First-principles data

Task: estimate the DFT-PBEsol result for trigonal ZrSi3Ge4 (space group P3m1, #156).
Answer: ρ 4.145 g/cm3, mean nearest-neighbour distance 2.439 angstrom, lattice parameter along the a axis 3.972 angstrom, unit cell dimension c 13.66 angstrom and average nearest-neighbor distance at the 4-coordinate Zr site 2.620 angstrom

Q: What does DFT-PBE give for bcc Ag?
A: The ρ is 9.948 g/cm3 and the lattice parameter along the a axis is 3.302 angstrom.
Measurements on Ag (phase not stated) find a density of 10.5 g/cm³ (293 K, cubic).